Simulation summary

r²SCAN-L predicts that Ir_Zr⁰ in tetragonal Ir2PdZr [P4/mmm] (32-atom cell, chemical potentials of the pure elements) (remark: doubtful: it includes the strain energy of another functional's geometry) has a formation energy E_f of 4.18 eV.
HSE predicts that Va_F⁰ in rhombohedral F6PdSr [R-3] (32-atom cell, chemical potentials of the pure elements) (remark: doubtful: it includes the strain energy of another functional's geometry) has a formation energy E_f of 2.29 eV.